Simulation summary

Compound; Space group; System; Functional; Remark; Result
orthorhombic KHS(110); Pmc2_1, No. 26; thickness t = 4.1 Å; LDA; -; ionization potential (IP) 4.47 eV
orthorhombic Ag2HgSiS4; Pmn2_1, No. 31; -; HSE12s; -; median of the optical transition energies 6.708 eV
orthorhombic Mg3S2Se(010); Immm, No. 71; thickness t = 7.9 Å; r2SCAN+D4; -; ionization potential (IP) 5.23 eV
orthorhombic CaMgIn; Pnma, No. 62; neutral missing magnesium atom, 24-atom supercell, referenced to the pure elements; GGA-PBEsol; -; defect formation enthalpy ΔHf 1.24 eV
Y2ZnAl; Fm-3m; (110) surface, 7.5 Å film; vdW-DF-C09; doubtful; mean density of states in a window of roughly ±0.2 eV centred on EF 0.795 states/eV per atom
tetragonal Ti2Ir2In; P4/mbm, No. 127; neutral titanium on the indium site, cell size N_atoms = 30; HSE; -; mean density of states in a window of roughly ±0.4 eV centred on EF 0.418 states/eV per atom
tetragonal La4PdAg3; P4/mmm, No. 123; -; r2SCAN+rVV10; -; volume 26.5 Å^3/atom
ScHf2Si2; P4/mbm; (100) surface, 3.5 Å film; r²SCAN; -; surface energy 2.27 J/m^2
Y7LuAsP3Te4; Cm; close pair; PET-OMat-S (machine-learned potential); -; pairwise interaction energy ΔE_int (positive = repulsive) 0.002 eV
Cu4Pd2AuSn; Amm2; -; GGA-PBEsol; -; ΔHf -0.18 eV/atom
orthorhombic Ti3Pt2NiGe3; Imm2, No. 44; -; MACE-MPA-0 (machine-learned potential); without LO-TO splitting; ω_max(Γ) 256 1/cm
LaGeI; P-3m1; sheet, 1 layer; r2SCAN+D3(BJ); -; "nearest-neighbor distance averaged over all atoms 3.009 Å; distance between the outermost atomic planes 8.318 Å; lattice parameter along the a axis 4.386 Å"
orthorhombic Sc4In3N7; Imm2, No. 44; neutral indium on the scandium site (site 2 of 4), 28-atom supercell, referenced to the pure elements; LDA; doubtful: it includes the strain energy of another functional's geometry; defect formation enthalpy ΔHf 4.39 eV
LiInSi2O6; C2/c; (001) surface, 10.1 Å film; LDA; -; calculated minimum direct band gap 1.606 eV
cubic Pt3Al; Pm-3m, No. 221; indium dopant on a platinum site, 1 out of 24; r²SCAN; -; "lattice parameter along the a axis 3.904 Å; ⟨d⟩ from the doped site to its 12 NNs 2.801 Å; relative change in volume per atom 1.086 %"
orthorhombic ordered Cd0.75Zn0.25Te(010); Pmc2_1, No. 26; thickness t = 15.6 Å; r2SCAN+rVV10; -; EA 3.81 eV